crystal	symmetry	system	functional	remark	electron effective mass m* [m₀]	lab value
cubic perovskite cesium cadmium fluoride	-	-	SCAN	-	0.42	-
tetragonal AlGa$_2$BN$_4$	P$\bar{4}$2m	-	r2SCAN+D4	-	0.29	-
K2PdBr4	P4/mmm	+3% uniaxial strain along [001], other dimensions held	LDA	-	0.64	-
tetragonal lead zinc sulfide PbZnS$_2$	P$\bar{4}$m2	at the lattice parameters of CdZnS$_2$	RPBE	-	0.46	-
BGaP2	P-4m2	-	PBEsol	doubtful: the gap is so narrow that the bands may be inverted	0.25	-
cubic ordered BaSe$_{0.75}$S$_{0.25}$	Pm$\bar{3}$m	-	PBEsol	-	0.40	-
zinc-blende BP	F$\bar{4}$3m	-	LDA	-	0.31	electron mass = 0.67 m_e (zincblende, 300 K)
orthorhombic ordered Ge$_{0.5}$Si$_{0.5}$O$_2$	Cmmm	-	PBE	-	0.31	-
antifluorite Na$_2$Se	-	at p = 1 GPa	PBEsol	-	0.23	-
trigonal ordered In$_{0.5}$Al$_{0.5}$P	P3m1	-	PBEsol	-	0.35	-
anatase TiO$_2$	I4$_1$/amd	(001) biaxial strain, ε = +1%	PBEsol	-	0.56	unstrained TiO2 (anatase, I41/amd): electron mass = 1 m_e (smallest effective mass, slightly oxygen-deficient)
tetragonal zirconium tin sulfide ZrSnS$_4$	I$\bar{4}$	-	PBEsol	-	0.67	-
wurtzite AlN	P6$_3$mc	(10$\bar{1}$0) biaxial strain, ε = +1%	PBE+D3(BJ)	-	0.31	-
zinc-blende AlAs	-	at p = 2 GPa	PBEsol	-	0.30	AlAs (F-43m) at ambient pressure: electron mass = 0.71 m_e (low temperature)
BAlN2	Pmc21	-	LDA	-	0.70	-
tetragonal ordered AlAs$_{0.5}$Sb$_{0.5}$	P$\bar{4}$m2	-	SCAN	-	0.17	-